I4/mmm WSi2(001) on Fm-3m SrS(100); r2SCAN+rVV10 (remark: this method failed a lab check: work of separation); work of separation: 0.771 J m⁻²